We ran r²SCAN+rVV10 on polar orthorhombic HfO₂ with Ti substituting for 6.25% of the cations (biaxially strained (-3%) (001) film, single Hf₃₀Ti₂O₆₄ SQS, coherent polarization reversal, O-crossing path through Pbcm (cation planes traversed)) and found that its mean displacement of the anion sublattice relative to the cation sublattice is 0.661 Å and its average dynamical charge per anion along the switching path is -1.94 e.
We ran r²SCAN+rVV10 on polar Pca2₁ orthorhombic Hf₀.₅Zr₀.₅O₂ (ε = 0% (biaxial), (001) film, Hf₁₆Zr₁₆O₆₄ SQS supercell, uniform P reversal along the tetragonal-mediated path) and found that its mean displacement of the anion sublattice relative to the cation sublattice is 0.574 Å and its average dynamical charge per anion along the switching path is -1.96 e.
When polar orthorhombic (Pca21) Hf0.5Zr0.5O2 with Sc on 6.25% of the cation sites and compensating vacancies on 1.56% of the O sites ((111) film at +2% biaxial strain, one quasi-random Hf15Zr15Sc2O63 cell, uniform polarization reversal with the polar and spacer layers swapping roles) is calculated with r²SCAN+rVV10, the mean displacement of the anion sublattice relative to the cation sublattice is 0.493 Å and the average dynamical charge per anion along the switching path is -1.95 e.
When polar orthorhombic (Pca21) HfO2 with Ba on 3.12% of the cation sites and compensating vacancies on 1.56% of the O sites ((001) film at -3% biaxial strain, one quasi-random Hf31BaO63 cell, uniform polarization reversal through the tetragonal structure) is calculated with r²SCAN+rVV10, the mean displacement of the anion sublattice relative to the cation sublattice is 0.564 Å and the average dynamical charge per anion along the switching path is -2.05 e.
We ran r²SCAN+rVV10 on polar orthorhombic (Pca21) ZrO2 with Gd on 6.25% of the cation sites, Ce on 3.12% of the cation sites and compensating vacancies on 1.56% of the O sites (stress-free, one quasi-random Zr29Gd2CeO63 cell, uniform polarization reversal with the polar and spacer layers swapping roles) and found that its mean displacement of the anion sublattice relative to the cation sublattice is 0.496 Å and its average dynamical charge per anion along the switching path is -1.97 e.
We ran r²SCAN+rVV10 on polar orthorhombic (Pca21) ZrO2 with Ca on 3.12% of the cation sites and compensating vacancies on 1.56% of the O sites ((001) film at +1% biaxial strain, one quasi-random Zr31CaO63 cell, uniform polarization reversal with the polar and spacer layers swapping roles) and found that its mean displacement of the anion sublattice relative to the cation sublattice is 0.519 Å and its average dynamical charge per anion along the switching path is -1.93 e.
When orthorhombic (oIII, Pca2_1) Hf₀.₅Zr₀.₅O₂ with 3.12% of its oxygen sites left vacant without charge compensation (zero pressure, single Hf₁₆Zr₁₆O₆₂ SQS realization, uniform (no nucleation or domain walls) switching via Pbcm with through-plane O displacement past the cations) is calculated with r²SCAN+rVV10, the mean displacement of the anion sublattice relative to the cation sublattice is 0.693 Å and the average dynamical charge per anion along the switching path is -2.03 e.
When polar orthorhombic (Pca21) Hf0.5Zr0.5O2 with Pb on 9.38% of the cation sites and compensating vacancies on 4.69% of the O sites (stress-free, one quasi-random Zr15Hf14Pb3O61 cell, uniform polarization reversal with oxygen crossing the cation planes, through Pbcm) is calculated with r²SCAN+rVV10, the mean displacement of the anion sublattice relative to the cation sublattice is 0.661 Å and the average dynamical charge per anion along the switching path is -2.09 e.